| formula | symmetry | functional | remark | enthalpy of formation [eV per atom] |
|---|---|---|---|---|
| Ag3Zn6Ga2BO12 | I222 | DFT-PBEsol | - | -1.38 |
| YbAu3 | Pmmn | DFT-r2SCAN | doubtful | -0.68 |
| CuNiAl4Ru4 | P4/m | DFT-r2SCAN | - | -0.50 |
| YZrP2 | R-3m | DFT-PBEsol | - | -1.58 |
| AgAuCuSn | P21/m | r2SCAN+SOC | doubtful: it includes the strain energy of another functional's geometry | 0.02 |
| Ca2GeS4 | Fddd | r2SCAN+rVV10+SOC | doubtful: it includes the strain energy of another functional's geometry | -1.62 |
| Co5Pd2 | C2/m | DFT (LDA) | doubtful: it includes the strain energy of another functional's geometry | 0.12 |
| Pb2Ca2SbBiS | I4mm | rSCAN | - | -0.76 |
| Sc2ZrTaNi8Ga4 | Imm2 | BEEF-vdW | doubtful: it includes the strain energy of another functional's geometry | -0.50 |
| SrNi2Ga2 | P4/nmm | DFT-r2SCAN | - | -0.39 |
| Pb6Sn2Te5S3 | Cm | DFT-PBEsol | - | -0.37 |
| Sc4Hf3ZrIr4Co4 | P-43m | DFT-r2SCAN | doubtful: it includes the strain energy of another functional's geometry | -0.71 |
| Ba2HfSe4 | I4/mmm | BEEF-vdW | doubtful: it includes the strain energy of another functional's geometry | -1.78 |
| Bi4Sb2S2Te7 | P1 | DFT (LDA) | doubtful: it includes the strain energy of another functional's geometry | -0.21 |
| Ag2HgSnS2Se2 | Fmm2 | rev-vdW-DF2 | doubtful: it includes the strain energy of another functional's geometry | -0.22 |
| La4Cs4Se3STe4 | R3m | SG4 | - | -1.58 |
| Hf2Pt2AlSb | I-42d | DFT-r2SCAN | - | -1.12 |
| RhAg2F8 | C2/m | AM05 | doubtful: it includes the strain energy of another functional's geometry | -1.25 |
| YCuP | P-6m2 | WC | doubtful: it includes the strain energy of another functional's geometry | -1.09 |
| Ti6Sn2Pt | P-62m | LAK | doubtful: it includes the strain energy of another functional's geometry | -0.41 |
| BaPd2GaSb | P4/nmm | DFT-PBEsol | - | -0.76 |
| Mo2Co3RhCu2 | C222 | DFT (LDA) | doubtful: it includes the strain energy of another functional's geometry | 0.00 |
| Ga2Al5N7 | C2/m | SCAN+rVV10 | doubtful: it includes the strain energy of another functional's geometry | -1.18 |
| La2YLuO4Te2 | Amm2 | DFT-PBEsol | - | -2.99 |